InHgCsF<sub>6</sub> [Pmmm, #47]; HSE06; calculated energy gap: 3.81 eV
ZnMn<sub>2</sub>Ba<sub>2</sub>As<sub>2</sub>O<sub>2</sub> [I4/mmm, #139]; r2SCAN; largest local moment: 3.95 μ_B; magnetization: 0.00 T; min(E<sub>non</sub>-FM) − E<sub>FM</sub>: -466.9 meV per magnetic atom
Mn<sub>2</sub>LiS<sub>3</sub> [Cmc2<sub>1</sub>, #36]; r2SCAN; average volume per atom: 20.7 A^3/atom
Mg(IO3)(IO4) [Pmn21]; r2SCAN; calculated energy gap: 2.49 eV